We ran TASK on LiIr3 (Imm2) (remark: not checked against measurements) and found that its ballistic conductance per area (across the (001) plane) is 0.837 ×10¹⁵ S/m², its ballistic conductance per area (across the (100) plane) is 1.18 ×10¹⁵ S/m², its ballistic conductance per area (across the (010) plane) is 0.700 ×10¹⁵ S/m², its ballistic conductance per area (across the (110) plane) is 1.16 ×10¹⁵ S/m², its ballistic conductance per area (across the (101) plane) is 1.11 ×10¹⁵ S/m² and its ballistic conductance per area (across the (011) plane) is 0.841 ×10¹⁵ S/m².
When a boron–lithium defect pair (B(Be)–Li(Be)) in bromellite (beryllia) (ground-state configuration in each charge state) is calculated with r2SCAN (remark: the pair may not be bound; its two charges lie on unlike sites or axes; not checked against measurements), the transition level above valence band (0/-2) is 7.16 eV, the pressure coefficient of the transition level's height above the valence band (0/-2) is 30 meV/GPa and the pressure coefficient of the transition level's depth below the conduction band (0/-2) is 20 meV/GPa.
We ran r²SCAN+rVV10 on rev-vdW-DF2 geometries on an ordered monolayer of the thiol C12H10S (R-SH → RS* + H*, R = biphenyl-4-yl, H* on a surface anion) on unfunctionalized GaN(10-10) (molecular coverage 3.04 nm⁻², 1 per periodic cell) (remark: this kind of calculation missed its lab check; such changes were mostly too negative) and found that its change in work function on coating (the step in the vacuum level, with no band bending) is -0.66 eV.
We ran harmonic transition-state theory on RPBE//rev-vdW-DF2 on the reaction iPr-amd* → CH3CH(CH3)NCCH3* + CH3CH(CH3)N* on Al/Cu-terminated η2-CuAl(001) (axes b < c < a) (iPr-amd: N,N'-diisopropylacetamidinate) and found that its log10 of the forward rate constant in s⁻¹ (200 °C) is -1.9, its log10 of the forward rate constant in s⁻¹ (300 °C) is 0.6, its log10 of the forward rate constant in s⁻¹ (400 °C) is 2.3 and its log10 of the backward rate constant in s⁻¹ (300 °C, per site at unit coverages) is 0.3.
When the gas-phase ligand exchange IrCl(CO)3 + SiH2Cl2 → IrH(CO)3 + SiHCl3 is calculated with transition-state theory with Eckart tunneling on r²SCAN-D4//ωB97X-D3(BJ) (remark: not checked against measurements), the log10 of the rate constant in cm³ molecule⁻¹ s⁻¹ (100 °C, high-pressure limit) is -19.3, the log10 of the rate constant in cm³ molecule⁻¹ s⁻¹ (200 °C, high-pressure limit) is -18.5, the log10 of the rate constant in cm³ molecule⁻¹ s⁻¹ (300 °C, high-pressure limit) is -17.9 and the log10 of the rate constant in cm³ molecule⁻¹ s⁻¹ (400 °C, high-pressure limit) is -17.5.
We ran r2SCAN on an O atom (bonded to 3 Ga; 3.69 Å from the defect) at an O vacancy holding one H (charge -1; as H on metal; the missing O was bonded to 1 In and 2 Ga; nearest metals Ga at 1.3 Å, Ga at 2.0 Å, In at 2.2 Å, Ga at 3.5 Å and Ga at 3.6 Å) in non-crystalline In-Ga oxide of metal composition In:Ga = 1:5 (remark: not checked against measurements; a learned potential made the glass; metals trap two of the electrons, and in HSE06 such forms are almost never as stable as charge +1; without the cell's charged background, about 0.2 eV higher per unit of positive charge; with the core hole its sign may differ) and found that its initial-state O 1s binding-energy shift (relative to its element's mean in the defect-free film) is 0.12 eV and its initial-state O 1s binding-energy shift (relative to the same atom without the defect) is -0.03 eV.
We ran rev-vdW-DF2 on an ordered monolayer of the carboxylic acid C13H10O2 (R-COOH → RCOO* + ½ H2, R = biphenyl-4-yl) on unmodified tantalum (110) (molecular coverage 5.21 nm⁻², 2 per periodic cell) (remark: not checked against measurements) and found that its work function of the uncoated surface is 5.02 eV.
When H migration by the interstitial mechanism in MoSi2 (I4/mmm) is calculated with RPBE on rescaled r²SCAN geometries (remark: not checked against measurements), the migration barrier for diffusion within the (001) plane (without zero-point energy) is 0.36 eV and the migration barrier for diffusion within the (001) plane (with zero-point energy from r2SCAN) is 0.36 eV.
We ran r2SCAN on polar orthorhombic (Pca21) ZrO2 with Zn on 6.25% of the cation sites and Mo on 6.25% of the cation sites (stress-free, one quasi-random Zr28Zn2Mo2O64 cell) (remark: not checked against measurements) and found that its mean optical permittivity is 5.22.
When interstitial Cl at the perfect screw dislocation in Ge (Fd-3m) (Burgers vector 1/2⟨110⟩, line along ⟨110⟩, core structure: glide set, reconstructed with a double period, one defect per 16.1 Å of line) is calculated with r2SCAN, the distance from Cl to its nearest atom (in the bulk, charge +1) is 2.27 Å and the Löwdin charge of Cl (in the bulk, charge +1) is -0.06 e.
When a cadmium dopant on an aluminum site (Cd(Al)) in normal spinel magnesium aluminum oxide is calculated with DD-RSH-CAM (remark: a lower state may be missing; a further charge may be stable; this method missed its lab check), the highest stable charge is 1 e and the lowest stable charge is -1 e.
We ran rev-vdW-DF2//r²SCAN+rVV10 on the reaction O-Ta(NMe2)4* + H2O + H2O → O-Ta(NMe2)3(OH)* + HNMe2 + H2O (co-reactant's ligand exchange; following O-H* + Ta(NMe2)5 → O-Ta(NMe2)4* + HNMe2; the grafted Ta is bonded to one O of the surface) on α-cristobalite SiO2(101) slab with 4.9 single Si–OH groups per square nanometer of surface (lateral cell size 1.63 nm²) (remark: r2SCAN+rVV10 missed its lab check on barriers; a barrierless path may exist) and found that its activation barrier (from the adsorbed state) is 0.27 eV, its transition-state energy (relative to the separated reactants) is -0.89 eV, its reverse barrier (from the adsorbed products) is 0.73 eV and its overall barrier (largest rise from any state to a later one, desorption included) is 1.25 eV.
When Sc adatom on free-standing O-doped 1H-WSe2 monolayer (one upper-face Se replaced by O) (saddle-point geometry for through-sheet diffusion) is calculated with r²SCAN+rVV10, the height above the sheet's mid-plane is -0.86 Å, the Bader charge of Sc is 1.50 e, the Hirshfeld moment of Sc is 0.22 μB, the net spin moment is 1 μB, the shortest Sc-Se distance is 2.37 Å and the shortest Sc-W distance is 2.58 Å.
We ran HSE06 on a boron–gallium defect pair (B(Ga)–Ga(As)) in cubic gallium(III) arsenide (charge -1, spin 1/2, about Cs symmetry, nucleus: As with 4 Ga at 2.45 to 2.51 Å, 3.95 Å from the atom with the most spin, mean of 2 alike) and found that its quadrupole coupling eQVzz/h of ⁷⁵As is 22.8 MHz, its field-gradient asymmetry η is 0.64, its net spin on the atom (in its Voronoi cell) is 0.077 electrons, its net s spin on the atom (in its PAW sphere) is 0.005 electrons, its net p spin on the atom (in its PAW sphere) is 0.039 electrons and its net d spin on the atom (in its PAW sphere) is 0.001 electrons.
We ran r²SCAN+rVV10 on the band of the antisymmetric Mo-O stretch of O bonded to Mo (one mode per cell) at the reacting site before the step O-H* + O-MoO2Cl* → (O)2MoO2* + HCl (earlier: MoO2Cl2 binds at O-H and loses Cl as HCl) on amorphous InGaZnO4 with 6.9 OH per nm² (1.2 nm² cell) (remark: not checked against measurements; one small patch, and a learned potential made the glass) and found that its infrared intensity (per cell, field normal to the surface) is 37 km/mol.
We ran PBEsol on r²SCAN geometries on a scandium dopant on an aluminum site (Sc(Al)) in Ni2Al3 (P-3m1) (lowest-energy inequivalent site) (remark: not checked against measurements) and found that its solution energy (against bulk Sc and bulk Al) is 0.69 eV.
We ran rev-vdW-DF2 on the reaction Ni(PF3)* → Ni* + PF3* on Ni-terminated δ-Ni2Si(100) (axes b < a < c) precovered with 1.9 PF3 per nm² (1.05 nm² cell) (remark: this method missed its lab check on clean surfaces' barriers) and found that its activation barrier from the adsorbed reactant is 0.87 eV and its reverse activation barrier from the separately adsorbed products is 0.85 eV.
When H interstitial close to the Si(111)/Si3N4 interface (3.1 Å deep in the amorphous Si3N4 measured from interface #2, number of Si bonds 2 for charge +1 e and 1 for charge -1 e) is calculated with r2SCAN (remark: one site in one model; one charge is only metastable; includes a wider rearrangement of the stack; the H stays a proton, with its electrons on the stack's own atoms; not converged with the cell's size; the same calculation in HSE06 missed its lab check), the transition level above valence band of Si (+1/0) is 1.45 eV.
When an O atom (bonded to 1 In and 4 Zn; to 1 In and 3 Zn without the defect; 2.82 Å from the defect) at an O vacancy (charge 0; the missing O was bonded to 1 Ga and 3 Zn; nearest metals Zn at 1.2 Å, Ga at 1.4 Å, Zn at 3.0 Å, Zn at 3.2 Å and Ga at 3.2 Å) in amorphous indium gallium zinc oxide with an atomic ratio of In:Ga:Zn = 1:3:2 is calculated with HSE06 on r²SCAN geometries (remark: such values missed their lab check; a learned potential made the glass; includes a lasting rearrangement of the glass), the quadrupole coupling C_Q of ¹⁷O is 2.64 MHz.
When La- and F-doped o-HfO2 (Pca2₁), La on 12.5% of cation sites and F on 6.25% of anion sites (stress-free, Hf28La4O60F4 SQS supercell, one configuration) is calculated with LDA, the mean static permittivity (at fixed strain) is 21.9, the static permittivity along the long axis a (at fixed strain) is 20.0, the static permittivity along b (at fixed strain) is 23.2 and the static permittivity along the polar axis c (at fixed strain) is 22.6.
We ran DD-r²SCAN on Zn on Si's site next to interstitial Co in diamond cubic Si (Fd-3m) (net spin 0 μB at charge +1 and 1 μB at charge 0) (remark: may be a broken-symmetry spin state; the spin is unsure) and found that its mass-weighted displacement ΔQ between the charge states (+1/0) is 1.36 amu^½ Å and its largest displacement of an atom between the charge states (+1/0) is 0.10 Å.
When a near-interface V_O–N defect in the m-HfO2(001)/a-SiO2 stack (1.5 Å inside the m-HfO2 layer, measured from interface 1) is calculated with HSE06 (remark: one site in one model), the net spin moment (charge state +4) is 1 μB, the length of the N atom's shortest bond, to O (charge state +4) is 1.295 Å, the intrinsic atomic orbital (IAO) charge of the N atom (charge state +4) is 0.06 e and the largest Hirshfeld spin of one atom, on N (charge state +4) is 0.48 μB.
When Sc_Si at the Si core of the 90° Shockley partial dislocation in SiC (silicon carbide) (F-43m) (Burgers vector 1/6⟨112⟩, line along ⟨110⟩, glide plane (111), core structure: glide set, with the double-period reconstruction, one defect per 12.3 Å of line) is calculated with r2SCAN (remark: not checked against measurements), the transition level above the bulk valence band (+1/0, at the core) is 1.10 eV, the transition level above the bulk valence band (0/-1, at the core) is 1.51 eV and the transition level above the bulk valence band (0/-1, in the bulk) is 0.31 eV.
When La-doped ferroelectric orthorhombic HfO2 (Pca2_1, 12.5% of cation sites) with charge-compensating vacancies on 3.12% of the O sites and the dopants successively filling adjacent cation planes perpendicular to the a axis (σ = 0, Hf28La4O62 simulation cell, monodomain, direction 1 = longest axis, direction 3 = +P defined from the fluorite structure) is calculated with LDA (remark: not checked against measurements), the piezoelectric constant e33 is -0.55 C/m², the piezoelectric constant e31 is -0.13 C/m², the piezoelectric constant e32 is -0.70 C/m², the piezoelectric constant e15 is 0.15 C/m² and the piezoelectric constant e24 is 0.87 C/m².